Calculated properties

gadolinium dioxycarbonate (Cmcm) by r2SCAN -> per-atom electron population of the occupied O(2p) states 4.8, O 2p-band center vs. VBM (occupied states) -2.51 eV
BiO<sub>2</sub>SY (P2<sub>1</sub>/m) by r2SCAN -> principal component of the electric field gradient at the yttrium site 4.10 ×10²¹ V/m², η of the EFG at Y 0.18, principal component of the electric field gradient at the bismuth site -28.2 ×10²¹ V/m², η of the EFG at Bi 0.26, magnitude of e²qQ/h at the Bi site 288 MHz, position of the highest-frequency peak in the bismuth NQR spectrum 47.7 MHz
Sc2MgTi (P4/mmm) by r2SCAN -> fractional change in magnetic moment per fractional change in volume 1.31, bulk modulus under hydrostatic loading 57.6 GPa
Tl3Pr2TbS6 (C2/m) by r2SCAN+rVV10 shifted to the HSE06 gap -> long-wavelength limit of the optical refractive index n<sub>∞</sub> 2.59, ion-clamped dielectric constant 6.69, n(589 nm) 2.78, long-wavelength refractive-index anisotropy 0.034, Δn(589 nm) 0.044, direct-transition absorption onset at α = 1 × 10⁴ cm⁻¹ 2.97 eV
Cu<sub>2</sub>HgO<sub>8</sub>Ra<sub>2</sub>Tl<sub>2</sub> (I4mm) by r2SCAN -> spacing between the uppermost valence band and the next one of like spin 0.02 eV
C24H28B2CaN16O2 (P-1) by r2SCAN+rVV10 -> average net Bader charge per Ca atom 1.65 e, average net Bader charge per B atom 2.32 e, average net Bader charge per C atom 0.60 e, average net Bader charge per O atom -1.32 e, average net Bader charge per N atom -1.44 e, average net Bader charge per H atom 0.18 e
Cs3Ga3V4O16 (P-1) by r2SCAN -> formation energy per atom -2.42 eV atom⁻¹
AuF<sub>5</sub>Pd (C2/c) by r2SCAN -> calculated bandgap 0.31 eV
chromium monosilicide (P4/nmm) by r2SCAN -> Im ε<sub>inter</sub> at ħω = 3 eV 15, Im ε<sub>inter</sub> at ħω = 5 eV 20
C<sub>8</sub>H<sub>6</sub>F<sub>8</sub>N<sub>4</sub>O<sub>8</sub> (P2<sub>1</sub>/c) by r2SCAN+rVV10 -> average net Bader charge per C atom 1.29 e, average net Bader charge per H atom 0.27 e, average net Bader charge per O atom -0.82 e, average net Bader charge per N atom -0.03 e, average net Bader charge per F atom -0.66 e
FeSb<sub>3</sub>Ti<sub>5</sub> (P6<sub>3</sub>/mcm) by r2SCAN -> plasma energy 2.22 eV, √⟨v_F²⟩ 2.12 ×10⁵ m/s, electrical resistivity times electron MFP 24.4 ×10⁻¹⁶ Ω m², minimum plasma energy ħω_p 1.77 eV, largest principal plasma frequency 2.92 eV, ρλ along the most favorable axis 16.4 ×10⁻¹⁶ Ω m²
ZrWMo (Imma) by r2SCAN -> principal component of the electric field gradient at the molybdenum site -2.20 ×10²¹ V/m², η of the EFG at Mo 0.22, magnitude of e²qQ/h at the Mo site 1.17 MHz, position of the highest-frequency peak in the molybdenum NQR spectrum 0.347 MHz
NTa<sub>3</sub>Zn<sub>2</sub> (P4<sub>1</sub>32) by r2SCAN -> incompressibility 224 GPa
UNpGa (P-1) by r2SCAN -> ρλ product along the least favorable axis 32.6 ×10⁻¹⁶ Ω m²
tungsten dinitride (P6<sub>4</sub>22) by r2SCAN -> principal component of the electric field gradient at the tungsten site 1.70 ×10²¹ V/m², η of the EFG at W 0.05, principal component of the electric field gradient at the nitrogen site -0.84 ×10²¹ V/m², η of the EFG at N 0.13, magnitude of e²qQ/h at the N site 0.416 MHz, position of the highest-frequency peak in the nitrogen NQR spectrum 0.325 MHz
Mg<sub>2</sub>PuSb<sub>2</sub> (P-3m1) by HSE06 -> calculated bandgap 0.00 eV